Within B2GP-PLYP-D3(BJ)//ωB97X-D3(BJ), the gas-phase dissociation SiCl(NH2) → SiCl + NH2 (remark: not checked against measurements) is found to have a bond strength (BDE, 0 K) of 4.45 eV.
HBr adsorbed on hydroxylated wurtzite ZnO(0001), with 5.6 bridging OH per nm² (coverage 0.92 per nm², intact) was studied in RPBE-D3//r2SCAN+rVV10 (remark: not checked against measurements; the slab has an unscreened polarization field; at best metastable, as a reacted form is lower in r2SCAN+rVV10; a bond of the surface opens), where its Ead (negative values indicate attraction to the surface) equals -0.20 eV.
The etch step (*Ge)2(*GeCl)SiCl + HCl(g) → (*Ge)2SiCl2 + *GeHCl (HCl breaking the Si-Ge dimer bond) on Si0.5Ge0.5(100)-2×1 with one Cl saturating the dangling bond of each dimer atom (site: Si, initial bonds: Cl 2.04 Å, Ge 2.38 Å, Ge 2.39 Å, Ge 2.46 Å, bond broken: 2.46 Å, cell area: 1.22 nm²) was studied in r2SCAN+rVV10 (remark: its k-points omit Γ, so the gap may be too wide; one random arrangement of the alloy), where its pre-reaction highest occupied energy level of the slab with respect to vacuum equals -6.30 eV and its pre-reaction lowest unoccupied energy level of the slab with respect to vacuum equals -4.82 eV.
Within DLPNO-CCSD(T)/CBS//B3LYP-D4 plus ωB97M-V/SMD solvation, the aqueous cleavage of the Si-O bond of Si(OSiH3)(OH)2-OH (a cluster model of SiO2) by F⁻ (3 further explicit waters, etchant at 1 mol/L, associative path) (remark: this method missed its lab check) is found to have a Gibbs free energy of the reactant complex relative to the separated reactants at 25 °C of 13.7 kJ mol⁻¹, a ΔG‡(TS1) vs. separated reactants (Si–F formation, 25 °C) of 52.9 kJ mol⁻¹, a relative Gibbs energy of the intermediate adduct (25 °C, separated reactants taken as zero) of 24.7 kJ mol⁻¹, a relative Gibbs energy of TS2 at 25 °C (Si-O cleavage and 2 H transfers, separated reactants set to zero) of 83.9 kJ mol⁻¹ and a ΔGPC relative to isolated reactants (T = 25 °C) of 25.4 kJ mol⁻¹.